Computed values

Si substitution for Ti at the (113) TB of C54 TiSi2, one antisite atom per 0.72 nm², with a the shortest axis and c the longest
functional: GGA-PBEsol
remark: not checked against measurements; the fracture surfaces are metastable
Rice-Wang change in the work of separation per antisite atom (negative if embrittling) (antisite atom left where the cleavage finds it): -0.50 eV

Ru substituting for Al at the Σ5 (310)[001] symmetric tilt grain boundary in CsCl-type RuAl, one antisite atom per 0.84 nm²
functional: GGA-PBEsol
remark: not checked against measurements
Rice-Wang change in the work of separation per antisite atom (negative if embrittling) (antisite atom left where the cleavage finds it): 1.36 eV

Ni on the Si site at the (101) twin boundary in MnP-type NiSi, Γ = 1/1.01 nm⁻² (antisite atoms)
functional: RPBE
remark: not checked against measurements; the fracture surfaces are metastable
Rice-Wang change in the work of separation per antisite atom (negative if embrittling) (antisite atom left where the cleavage finds it): -0.41 eV

Mo substituting for Si at the coincidence interface of tetragonal MoSi2(110) with TiN(001), 1 antisite/1.06 nm², 6:12 surface-cell match, twist angle 1.7°, strain in TiN of 2.7% and -3.8%
functional: RPBE
remark: the same calculation in r2SCAN missed its lab check; an idealized interface, with no sites tried inside the TiN
Rice-Wang change in the work of separation per antisite atom (negative if embrittling) (antisite atom on the MoSi2 fracture surface): 1.06 eV